Simulation summary

Ba3Rh3Sn (No. 63); r²SCAN; elastic constant (C11) 97.8 GPa; elastic constant (C12) 38.1 GPa; elastic constant (C13) 37.8 GPa; elastic constant (C22) 61.0 GPa; elastic constant (C23) 34.8 GPa; elastic constant (C33) 76.2 GPa
ZrTiGe (No. 129); r²SCAN; elastic constant (C11) 192 GPa; elastic constant (C12) 125 GPa; elastic constant (C13) 70.9 GPa; elastic constant (C33) 288 GPa; elastic constant (C44) 84.4 GPa; elastic constant (C66) 129 GPa
Tc2P3 (No. 12); r²SCAN; elastic constant (C11) 394 GPa; elastic constant (C12) 121 GPa; elastic constant (C13) 106 GPa; elastic constant (C22) 319 GPa; elastic constant (C23) 85.7 GPa; elastic constant (C33) 442 GPa
MoRu3 (No. 44); r²SCAN; elastic constant (C11) 526 GPa; elastic constant (C12) 195 GPa; elastic constant (C13) 219 GPa; elastic constant (C22) 608 GPa; elastic constant (C23) 189 GPa; elastic constant (C33) 538 GPa
La2Ni4AgP3 (No. 115); r²SCAN; elastic constant (C11) 185 GPa; elastic constant (C12) 100 GPa; elastic constant (C13) 116 GPa; elastic constant (C33) 198 GPa; elastic constant (C44) 46.9 GPa; elastic constant (C66) 41.0 GPa
Sr2V3O8(OH) (No. 11); r2SCAN+U; elastic constant (C46) 4.4 GPa
Ti3Mn4Si4 (No. 71); r²SCAN; elastic constant (C44) 93.2 GPa; elastic constant (C55) 101 GPa; elastic constant (C66) 113 GPa
K2ZrTeO6 (No. 225); r²SCAN; elastic constant (C11) 369 GPa; elastic constant (C12) 69.0 GPa; elastic constant (C44) 95.8 GPa
MgZrGaAl (No. 47); r²SCAN; elastic constant (C11) 186 GPa; elastic constant (C12) 51.3 GPa; elastic constant (C13) 58.4 GPa; elastic constant (C22) 181 GPa; elastic constant (C23) 32.6 GPa; elastic constant (C33) 181 GPa
Zr2ZnSi2 (No. 12); r²SCAN; elastic constant (C11) 251 GPa; elastic constant (C12) 89.7 GPa; elastic constant (C13) 56.1 GPa; elastic constant (C22) 235 GPa; elastic constant (C23) 104 GPa; elastic constant (C33) 268 GPa
Mg3Ir (P63/mmc); r²SCAN; elastic constant (C11) 133 GPa; elastic constant (C12) 82.8 GPa; elastic constant (C13) 38.2 GPa; elastic constant (C33) 164 GPa; elastic constant (C44) 29.0 GPa
TaMo3 (No. 71); r²SCAN; elastic constant (C44) 150 GPa; elastic constant (C55) 93.8 GPa; elastic constant (C66) 95.6 GPa
C28H22CuN8O6 (No. 2); r2SCAN+rVV10; elastic constant (C11) 54.9 GPa; elastic constant (C12) 17.6 GPa; elastic constant (C13) 30.6 GPa; elastic constant (C22) 19.6 GPa; elastic constant (C23) 12.1 GPa; elastic constant (C33) 49.9 GPa
Bi2Hg3S2Cl8 (No. 12); r2SCAN+rVV10; elastic constant (C11) 54.2 GPa; elastic constant (C12) 27.2 GPa; elastic constant (C13) 25.5 GPa; elastic constant (C22) 50.3 GPa; elastic constant (C23) 21.0 GPa; elastic constant (C33) 44.7 GPa
C8H14F2O5 (P-1); r2SCAN+rVV10; elastic constant (C11) 14.1 GPa; elastic constant (C12) 13.7 GPa; elastic constant (C13) 9.2 GPa; elastic constant (C22) 43.0 GPa; elastic constant (C23) 15.8 GPa; elastic constant (C33) 39.1 GPa
Ba3Mg4Sn4 (No. 71); r²SCAN; elastic constant (C44) 28.8 GPa; elastic constant (C55) 31.1 GPa; elastic constant (C66) 37.4 GPa
Sr4AlRuO8 (Cmmm); r²SCAN; elastic constant (C44) 72.4 GPa; elastic constant (C55) 82.2 GPa; elastic constant (C66) 72.2 GPa
ScIrZn2 (No. 139); r²SCAN; elastic constant (C11) 199 GPa; elastic constant (C12) 138 GPa; elastic constant (C13) 122 GPa; elastic constant (C33) 167 GPa; elastic constant (C44) 93.6 GPa; elastic constant (C66) 58.9 GPa
Y5Sb4S (No. 87); r2SCAN+rVV10; elastic constant (C11) 155 GPa; elastic constant (C12) 37.5 GPa; elastic constant (C13) 19.4 GPa; elastic constant (C33) 171 GPa; elastic constant (C44) 30.6 GPa; elastic constant (C66) 46.9 GPa
YInSn (No. 63); r²SCAN; elastic constant (C44) 21.7 GPa; elastic constant (C55) 65.6 GPa; elastic constant (C66) 37.5 GPa
CoNi (No. 129); r²SCAN; elastic constant (C11) 404 GPa; elastic constant (C12) 90.6 GPa; elastic constant (C13) 171 GPa; elastic constant (C33) 312 GPa; elastic constant (C44) 154 GPa; elastic constant (C66) 59.4 GPa
V4O5(PO4)2 (No. 1); r2SCAN+U; elastic constant (C45) 9.7 GPa; elastic constant (C46) 8.3 GPa; elastic constant (C56) -3.1 GPa
Sr2PtAuP2 (No. 187); r²SCAN; elastic constant (C11) 172 GPa; elastic constant (C12) 85.8 GPa; elastic constant (C13) 36.1 GPa; elastic constant (C33) 110 GPa; elastic constant (C44) 34.3 GPa
SrGeO3 (No. 19); r²SCAN; elastic constant (C44) 24.1 GPa; elastic constant (C55) 31.7 GPa; elastic constant (C66) 44.1 GPa